MgRhF6 (R-3, rhombohedral)
functional: r²SCAN shifted to the HSE06 gap
refractive index at 589 nm (across c): 1.86
refractive index at 589 nm (along c): 2.07

Y3Ga2Sn3 (Cmcm, orthorhombic)
functional: r²SCAN
theoretical band gap: 0.00 eV

MnAgAu (I4mm, tetragonal)
functional: r²SCAN
sizes of spin moments (with spin-orbit coupling, Mn): 4.15 μB
net spin moment (with spin-orbit coupling): 4.21 μB per formula unit

SrCu2Zn3 (Cmcm)
functional: r²SCAN
elastic constant (C44): 48.3 GPa
elastic constant (C55): 25.9 GPa
elastic constant (C66): 21.4 GPa

YNiPd (Imma, orthorhombic)
functional: r²SCAN
field gradient Vzz (Y): 0.57 ×10²¹ V/m²
field gradient's asymmetry (Y): 0.81
field gradient Vzz (Ni): -3.71 ×10²¹ V/m²
field gradient's asymmetry (Ni): 0.55
quadrupole coupling size (Ni): 14.6 MHz
highest NQR line (Ni): 7.64 MHz

monoclinic YO(OH)
functional: r²SCAN
r2SCAN gap without the coupling: 4.78 eV

K2MoI4Cl2 (C2/m, monoclinic)
functional: r²SCAN+U+rVV10
volume: 34.4 Å³ per atom

NaHgRhF6 (P-31c)
functional: r²SCAN
nearest neighbours (Rh–F): 1.98 Å
nearest neighbours (Na–F): 2.24 Å
nearest neighbours (Hg–F): 2.32 Å

NiSn2 (P-1, triclinic)
functional: r²SCAN
colour CIELAB (L*): 82
colour CIELAB (a*): 4
colour CIELAB (b*): 3
colour CIELAB (C*): 5

BiGaSe3 (Ama2, orthorhombic)
functional: r²SCAN+rVV10
quadrupole coupling size (Ga): 23.7 MHz
highest NQR line (Ga): 12.0 MHz

La11Ag9Au4 (Cmmm)
functional: r²SCAN
nearest neighbours (La–Au): 3.08 Å
nearest neighbours (Ag–Ag): 3.09 Å
nearest neighbours (Ag–Au): 3.12 Å
nearest neighbours (La–Ag): 3.25 Å

LaIrCd (Cmcm)
functional: r²SCAN
resistivity times mean free path along worst axis: 44.1 ×10⁻¹⁶ Ω m²

SrMg11Pd (C2/m, monoclinic)
functional: r²SCAN
quadrupole coupling size (Pd): 25.9 MHz
highest NQR line (Pd): 7.11 MHz

Cs2SrInSb2 (Ibam, orthorhombic)
functional: r²SCAN+rVV10
interband ε2 (3 eV): 9.4
interband ε2 (5 eV): 3.5

SrAg5Zn7 (Imm2)
functional: r²SCAN
permittivity at 633 nm (ε1): -19
permittivity at 633 nm (ε2): 9.3

HfGe2 (Fddd, orthorhombic)
functional: r²SCAN
states at Fermi level with spin-orbit coupling: 0.32 per eV per atom